DFT results

CuGeTeO6 (Pc) / r2SCAN / bulk elastic modulus 199 GPa
RbTlBr2 (R-3m) / r2SCAN+rVV10 / bulk elastic modulus 19 GPa
SrNi2AsP (P4/nmm) / r2SCAN / bulk elastic modulus 75 GPa
MgVO3 (P-1) / PBE / bulk elastic modulus 163 GPa
ReMn3 (Pm-3n) / PBE / bulk elastic modulus 203 GPa
K2HgIn2O5 (P-1) / r2SCAN / bulk elastic modulus 65 GPa
CsPtBr3 (Pm-3m) / r2SCAN / bulk elastic modulus 46 GPa
ScSiB (Imma) / r2SCAN / bulk elastic modulus 150 GPa